crystal  system  functional  remark  total electron-impact ionization cross section at 12 eV [Å²]  total electron-impact ionization cross section at 15 eV [Å²]  total electron-impact ionization cross section at 20 eV [Å²]  total electron-impact ionization cross section at 30 eV [Å²]  total electron-impact ionization cross section at 50 eV [Å²]  total electron-impact ionization cross section at 70 eV [Å²]
gaseous PH2F  name: fluorophosphine  binary-encounter-Bethe (BEB) theory on G0W0 levels//ωB97X-D3(BJ)  not checked against measurements  0.161  0.613  1.60  3.27  4.71  5.10
gaseous SiF3(NH2)  name: aminotrifluorosilane  binary-encounter-Bethe (BEB) theory on G0W0 levels//ωB97X-D3(BJ)  not checked against measurements  0.0296  0.260  1.30  3.84  6.57  7.65
gaseous B(GeH3)Cl2  name: dichloro(germyl)borane  binary-encounter-Bethe (BEB) theory on G0W0 levels//ωB97X-D3(BJ)  not checked against measurements  0.195  1.88  5.28  9.76  12.9  13.2
gaseous CHF=CH  name: 2-fluorovinyl radical  binary-encounter-Bethe (BEB) theory on G0W0 levels//ωB97X-D3(BJ)  not checked against measurements  0.153  0.590  1.51  3.26  4.94  5.48
gaseous SiH2(OEt)2  name: diethoxysilane  binary-encounter-Bethe (BEB) theory on G0W0 levels//ωB97X-D3(BJ)  not checked against measurements  0.219  1.71  5.71  11.9  17.2  18.5
gaseous GeH3(SiH3)  name: (silyl)germane  binary-encounter-Bethe (BEB) theory on G0W0 levels//ωB97X-D3(BJ)  not checked against measurements  0.236  1.82  4.45  7.79  9.63  9.56
gaseous CH3Br  name: bromomethane  binary-encounter-Bethe (BEB) theory on G0W0 levels//ωB97X-D3(BJ)  not checked against measurements  0.423  1.39  3.22  5.62  7.35  7.54
gaseous Ta(O)Me3  name: trimethyloxotantalum  binary-encounter-Bethe (BEB) theory on G0W0 levels//ωB97X-D3(BJ)  not checked against measurements  0.457  2.29  6.22  11.5  15.5  16.4